formula; symmetry; theory; result
EuNbO3; Pm-3m; PBE; calculated energy gap 0.00 eV
Na4P2Se6; Cmce; r2SCAN; total magnetic moment per atom 0.00 μ_B/atom